DFT results

FrPuO4 in P4/mmm | DFT (r2SCAN) | electron density-of-states effective mass 3.8 m₀ | N<sub>c</sub> at 300 K 1.8e+20 cm⁻³ | energy of the next same-spin conduction band above the lowest conduction band 0.14 eV | hole effective mass m<sub>p</sub>* 2.7 m₀ | m<sub>dh</sub>* 2.8 m₀ | effective valence band density of states (300 K) 1.2e+20 cm⁻³